Compound, Space group, System, Method, Result
CuAlSeS, "I2_12_12_1, no. 24", -, Boltzmann equation in r2SCAN, "wave-like tunneling fraction of the lattice thermal conductivity at 300 K from the Boltzmann transport equation with r2SCAN 2.39 %; lattice thermal conductivity anisotropy κ_max/κ_min at 300 K (r2SCAN) 1; κ_lat along the lowest-conductivity axis (T = 300 K, r²SCAN) 5.00 W/m·K; mode-averaged phonon linewidth normalized by frequency at 300 K with the r2SCAN meta-GGA 2.7 %; average lattice thermal conductivity at 300 K from the Boltzmann transport equation with r2SCAN 5.10 W/m·K"
Ga4OSe4, "Cm, no. 8", -, r2SCAN meta-GGA, net magnetic moment μ 0.0 μB per atom
Fe5Co2, "R-3m, no. 166", -, DFT (PBEsol), average phonon-limited current spin polarization 81 %; maximum current spin polarization in any direction (electron–phonon scattering only) 83 %; magnitude of the mean phonon-limited current spin polarization 81 %; intrinsic (phonon-limited) resistivity along the easy transport direction at 300 K 2.95 μΩ cm
Sr2CoO2I2, I4/mmm, temperature: 300, Boltzmann equation in r2SCAN+U+rVV10, "mean relative phonon linewidth at 300 K (dispersion-corrected r2SCAN+U) 3.3 %; proportion of κ_lat due to intermode phonon tunnelling at 300 K (Boltzmann transport, r²SCAN+U) 4.23 %"
Rb7Th2Se8, "P-1, no. 2", -, r2SCAN+rVV10, enthalpy of formation -1.6 eV per atom
CuGa4As3Se2, "I-4m2, no. 119", -, HSE06 hybrid DFT, theoretical electronic band gap 1.0 eV
Er2GaSi, Pmc21, -, r2SCAN+rVV10, enthalpy of formation -0.9 eV per atom
ZrTa2S6, "P-31m, no. 162", -, "r2SCAN+rVV10, from the Fermi surface", ⟨ħω_p⟩ 3.52 eV
Cu3Al4Si4, "Ibam, no. 72", -, r2SCAN meta-GGA, ρ_calc 4.09 g cm⁻³; E_hull (compound itself excluded from the hull) 194 meV atom⁻¹; cohesive energy of the solid 4.02 eV per atom; DOS at EF 0.26 per eV per atom
VO2Cl, Pnma, -, r2SCAN+rVV10, bulk modulus 24 GPa
Sc5O6, C2/m, -, r2SCAN meta-GGA, bulk modulus 166 GPa
Al2SiB2, "Pnma, no. 62", -, r2SCAN meta-GGA, bulk modulus 136 GPa
CaV4O11, Cmcm, -, r2SCAN meta-GGA, r2SCAN high-frequency relative permittivity 3.70
PbAl9P9Te2S36, "P1, no. 1", -, r2SCAN+rVV10, net magnetic moment μ 0.0 μB per atom
SrRu2O6, P-31m, -, r2SCAN meta-GGA, modulus of rigidity (G) 43 GPa; Young's modulus 113 GPa
Pd5TlTe2, "I4/mmm, no. 139", -, r2SCAN+rVV10, ρ_calc 10.12 g cm⁻³; E_hull (compound itself excluded from the hull) 11 meV atom⁻¹; cohesive energy of the solid 4.03 eV per atom; DOS at EF 0.40 per eV per atom
hexagonal GST124, -, -, r2SCAN+rVV10, bulk modulus 34 GPa
RbBaSb, "Pnma, no. 62", -, r2SCAN meta-GGA, net magnetic moment μ 0.0 μB per atom
Li4Ag3Se (041), "Cmcm, no. 63", -, r2SCAN meta-GGA, surface energy σ 0.6 J/m2
Y3AgCuAuTe6, "P3m1, no. 156", -, HSE06 hybrid DFT, enthalpy of formation -1.1 eV per atom
Li5TaO5 (110), "C2/m, no. 12", -, r2SCAN meta-GGA, surface energy σ 0.8 J/m2
NiAlSi, Ima2, "(112) surface, no spin", r2SCAN meta-GGA, surface energy σ 1.5 J/m2
MnFeSi2, Fm-3m, -, r2SCAN meta-GGA, atomic volume 10 Å³/atom
LiPtGa, P63/mmc, (10-13) surface, r2SCAN meta-GGA, surface energy σ 0.9 J/m2